Ca3PBrCl2 (P4/mmm) by BLYP -> Hill-averaged shear modulus GH 24.03 GPa, modulus of elasticity (Hill average) 58.92 GPa, stiffness matrix element C11 75.97 GPa, stiffness matrix element C12 13.68 GPa, stiffness matrix element C13 14.72 GPa
VWMoMn (P42/mmc), +0.5% uniaxial strain along [001] by r2SCAN -> cell length a 4.274 angstrom, c-axis length 6.093 angstrom, density 11.51 g/cm3, mean nearest-neighbour distance 2.624 angstrom, shortest Mn–X distance (X in the first shell) 2.624 angstrom, maximum distance from Mn to its first-shell neighbors 2.624 angstrom
Fe4Co3Ni (I4/mmm) by PBEsol -> ΔEf 0.01 eV atom⁻¹
ZrGeSi2O8 (Pm) by LAK -> harmonic mean of the directional hole effective masses 1.703 m_0
Pb6S2SeTe3 (Pmmm), -1.5% biaxial strain in the (001) plane by PET-OMat-S (machine-learned potential) -> elastic strain energy 3.598 meV atom⁻¹, avg. in-plane stress (+ = tension) -1.218 GPa
CoPtAl6 (R3m) by r2SCAN -> magnetic moment 0.17 Bohr magnetons per atom
Zr2RuPt3Si4 (P-4m2), at 15 GPa by LDA -> average DOS within approximately ±0.2 eV of the Fermi level 0.331 states/eV per atom
Fe2Pd6Au (Fmmm), spins alternating (010) planes by PBEsol -> cell length a 3.871 angstrom, b lattice parameter 11.64 angstrom, c-axis length 11.40 angstrom, density 12.25 g/cm3, mean nearest-neighbour distance 2.643 angstrom